Formula	Symmetry	System	Theory	Remark	Result	experimental value
Co3 Ga1 Mg2	P6_3/mmc, no. 194	-	r2SCAN with spin–orbit coupling	-	orbital moment μ_L of Ga for spins parallel to the c axis 0.002 μB; gallium orbital moment m_orb for S ∥ a -0.004 μB	-
Bi1 Pd1 Ti4	C2/m, no. 12	-	DFT-r2SCAN	-	Weiss temperature 9.0 K	-
27H-SiC	P3m1	-	DFT-r2SCAN	-	refractive index n_⊥ for polarisation normal to c 2.562	SiC (α, P63mc): refractive index 2.654 (in the basal plane, 298 K)
glassy HfO2	-	Pd_Hf, site-to-site average	DFT-r2SCAN	the same calculation in HSE06 failed its lab check; a learned potential made the glass	(-4/-2) defect level above the top of the valence band 2.79 eV	-
Pt2 Y1 Zn1	R-3m, no. 166	-	DFT-r2SCAN	-	V_zz(Pt) 17.3 ×10²¹ V/m²; Pt quadrupolar asymmetry parameter η_Q 0.00	-
Cr1 Cs1 P2 S7	C2, no. 5	300 K	DFT-r2SCAN	-	upper cut-off frequency enclosing 50% of the integrated spectral thermal conductivity κ(ω) for 100 nm grains 63 cm^-1; upper cut-off frequency enclosing 90% of the integrated spectral thermal conductivity κ(ω) for 100 nm grains 253 cm^-1	-
Ag3 F8 Pt1	C222, no. 21	-	DFT-r2SCAN	-	Curie point temperature 22 K	-
Cs3AgSi4	Pmmn	-	r2SCAN shifted to the HSE06 gap	-	direct absorption onset at α = 10 μm⁻¹ 2.24 eV; direct absorption coefficient at 589 nm 8.8 per μm	-
Ni2 O6 Sn1 Zr1	R3, no. 146	-	r2SCAN+U	-	root-mean-square displacement of Ni along one axis at 0 K 0.039 Å; root-mean-square displacement of Zr along one axis at 0 K 0.033 Å; root-mean-square displacement of Sn along one axis at 0 K 0.030 Å; root-mean-square displacement of O along one axis at 0 K 0.053 Å	-
Y3ReC3	Cmcm	-	DFT-r2SCAN	-	E_form -0.54 eV/atom	-
Au1 Sn1 V2	I4/mmm, no. 139	-	r2SCAN with spin–orbit coupling	-	anisotropy constant K 0.30 MJ/m³; magnetic anisotropy energy (MAE) 0.063 meV per magnetic atom	-
Ag2 Ge1 S2 Se2 Sr1	C2, no. 5	-	GW (G0W0@r2SCAN)	-	calculated energy gap 1.41 eV	-
Fe4 Hf5 Rh1	P4/mmm, no. 123	-	r2SCAN with spin–orbit coupling	-	anisotropy constant K 0.29 MJ/m³; magnetic anisotropy energy (MAE) 0.072 meV per magnetic atom	-
F6 Mn1 W1	R-3, no. 148	-	r2SCAN with spin–orbit coupling	-	orbital moment μ_L of Mn for spins parallel to the c axis 0.008 μB; orbital moment μ_L of W for spins parallel to the c axis -0.229 μB	-
D03 Fe3Ga	Fm-3m	-	PBE+D3	-	G (polycrystalline average) 70.6 GPa; polycrystalline Young's modulus E 189 GPa	-
Ba3Sn2O7	I4/mmm	interstitial Ba, in the growth that favours it most	r2SCAN with HSE06 band edges	further charges may be stable	E_f(q = +2, E_F = E_VBM) -0.57 eV; E_f(q = +1, E_F = E_VBM) 2.90 eV; E_f(q = 0, E_F = E_VBM) 6.42 eV	-